Formula, Symmetry, Case, Functional, Specific surface energy [J m⁻²]
ZrTi2, P6/mmm, (10-12) surface, DFT (r2SCAN), 1.9
monoclinic ScZr5N4, C2/m, (11-1)-oriented surface, DFT (r2SCAN), 2.0
monoclinic Ba6Si2O, P21/c, (001)-oriented surface, DFT (r2SCAN), 0.4
triclinic CaAs2P, P-1, (100)-oriented surface, r2SCAN+rVV10, 0.6